First-principles data

| Compound | System | Theory | Shortest Mn-Mn distance in the cluster [Å] | d<sub>min</sub>(N_surf) [Å] | Σq_Bader over the cluster atoms [e] | Σm_Hirshfeld over the cluster atoms (spin only) [Bohr magnetons] | Cluster/support interaction energy with the isolated cluster kept at its adsorbed geometry (positive for attraction) [eV] |
|---|---|---|---|---|---|---|---|
| a 4-atom Mn cluster on monolayer h-BN | lowest heaped or upright form | r2SCAN+rVV10 | 2.74 | 3.57 | 0.10 | 19.7 | 0.45 |